DFT results

Compound & Case & Functional & Remark & Result \\
\hline
gaseous TiCl2(OH) & name: dichloro(hydroxo)titanium & ωB97X-D3(BJ) & - & ZPE correction 0.405 eV; lowest harmonic wavenumber ν̃_min 93 1/cm; highest harmonic frequency 3986 1/cm \\
gaseous TiHCl3⁻ & doublet, anion of: trichlorohydridotitanium & ωB97X-D3(BJ) & - & ZPE correction 0.242 eV; lowest harmonic wavenumber ν̃_min 35 1/cm; highest harmonic frequency 1642 1/cm \\
gaseous GaCl2(Me-amd)⁻ & doublet, rearranged, anion of: dichloro(N,N'-dimethylacetamidinato)gallium & ωB97X-D3(BJ) & - & ZPE correction 3.646 eV \\
gaseous AlMe3 & name: trimethylaluminium (TMA) & ωB97X-D3(BJ) & - & ZPE correction 2.892 eV \\
gaseous MgI(OH) & name: hydroxoiodomagnesium & ωB97X-D3(BJ) & - & ZPE correction 0.356 eV; lowest harmonic wavenumber ν̃_min 114 1/cm; highest harmonic frequency 4086 1/cm \\
gaseous TeMeBr⁻ & doublet, anion of: bromo(methyl)tellurium & ωB97X-D3(BJ) & - & ZPE correction 1.002 eV; lowest harmonic wavenumber ν̃_min 81 1/cm; highest harmonic frequency 3187 1/cm \\
gaseous SiMe2(nPr)⁻ & singlet, anion of: dimethyl(propyl)silicon & ωB97X-D3(BJ) & - & ZPE correction 4.512 eV \\
gaseous Mg(OMe)⁻ & singlet, anion of: methoxomagnesium & ωB97X-D3(BJ) & - & ZPE correction 1.077 eV; lowest harmonic wavenumber ν̃_min 46 1/cm; highest harmonic frequency 2911 1/cm \\
gaseous TiCl4(OH2)⁻ & doublet, anion of: aquatetrachlorotitanium & ωB97X-D3(BJ) & - & ZPE correction 0.824 eV; lowest harmonic wavenumber ν̃_min 42 1/cm; highest harmonic frequency 3801 1/cm \\
gaseous ZnCl(OAc) & name: (acetato)chlorozinc & ωB97X-D3(BJ) & - & ZPE correction 1.438 eV \\
gaseous Si5H12 & name: neopentasilane & ωB97X-D3(BJ) & - & ZPE correction 2.786 eV \\
gaseous WH3⁻ & quintet, anion of: tungsten trihydride & ωB97X-D3(BJ) & - & ZPE correction 0.371 eV \\
gaseous Si(vinyl)Cl2⁻ & singlet, anion of: dichloro(vinyl)silicon & ωB97X-D3(BJ) & - & ZPE correction 1.223 eV; lowest harmonic wavenumber ν̃_min 73 1/cm; highest harmonic frequency 3172 1/cm \\
gaseous GeH2(PH3)⁺ & doublet, cation of: dihydrido(phosphine)germanium & ωB97X-D3(BJ) & - & ZPE correction 1.155 eV; lowest harmonic wavenumber ν̃_min 128 1/cm; highest harmonic frequency 2571 1/cm \\
gaseous InMe2(nPr)⁺ & doublet, cation of: dimethyl(propyl)indium & ωB97X-D3(BJ) & - & ZPE correction 4.455 eV \\
gaseous HfCp(OMe)3⁻ & doublet, anion of: (cyclopentadienyl)trimethoxohafnium & ωB97X-D3(BJ) & the ion is at best metastable & ZPE correction 5.622 eV \\
gaseous InCl2⁺ & singlet, cation of: indium dichloride & ωB97X-D3(BJ) & - & ZPE correction 0.069 eV \\
gaseous InEt2Cl⁺ & doublet, cation of: chlorodiethylindium & ωB97X-D3(BJ) & - & ZPE correction 3.520 eV \\
gaseous GeH2(SiH3)⁺ & singlet, cation of: dihydrido(silyl)germanium & ωB97X-D3(BJ) & - & ZPE correction 1.076 eV; lowest harmonic wavenumber ν̃_min 50 1/cm; highest harmonic frequency 2333 1/cm \\
gaseous TiF(OH)2⁺ & singlet, cation of: fluorodihydroxotitanium & ωB97X-D3(BJ) & - & ZPE correction 0.764 eV; lowest harmonic wavenumber ν̃_min 78 1/cm; highest harmonic frequency 3844 1/cm \\
gaseous RuMeCl3⁻ & doublet, anion of: trichloro(methyl)ruthenium & ωB97X-D3(BJ) & a ground state's spin is unsure & ZPE correction 1.070 eV; lowest harmonic wavenumber ν̃_min 79 1/cm; highest harmonic frequency 3139 1/cm \\
gaseous As(SiMe3)Cl2 & name: dichloro(trimethylsilyl)arsine & ωB97X-D3(BJ) & - & ZPE correction 3.140 eV \\
gaseous Fe(C6H6) & name: (benzene)iron & ωB97X-D3(BJ) & - & ZPE correction 2.764 eV \\
gaseous SiH2(OH)2⁺ & doublet, cation of: dihydroxysilane & ωB97X-D3(BJ) & - & ZPE correction 1.084 eV; lowest harmonic wavenumber ν̃_min 214 1/cm; highest harmonic frequency 3882 1/cm \\